Calculated properties

hexagonal neodymium zinc germanide Nd2Zn6Ge3 (11-21) (space group P-62m) (outermost layer a half layer of Zn, subsurface 4 Zn) was studied in r2SCAN, where its electron work function equals 4.01 eV.

Within r2SCAN+rVV10, a neutral Te vacancy in Ba4Ag4Si2Te9 (space group Pbam) (site 8i at 0.24 0.06 0.3, Te-rich) is found to have an unrelaxed defect formation energy of 2.77 eV and a change in total magnetization of 0.0 μ_B.